Calculated properties

According to r²SCAN, a Ga atom (neighbours O at 1.81, 1.85 and 1.88 Å; nearest metal Ga at 2.55 Å; 1.89 Å from the defect) with the most spin in its sphere at an O vacancy (charge +1; the missing O was bonded to 3 Ga; nearest metals Ga at 1.9 Å, Ga at 1.9 Å, Ga at 2.2 Å, Ga at 2.9 Å and Zn at 3.4 Å) in InGaZnO4 (amorphous, quench rate = 3 K/ps) (remark: a learned potential made the glass; this form is never the stable one in HSE06) has a spin-up minus spin-down s-electron count in the atomic PAW sphere of 0.072 electrons, a p-projected spin density integrated over the atomic PAW sphere of 0.118 electrons and a d spin density integrated over the atom's PAW sphere of 0.015 electrons.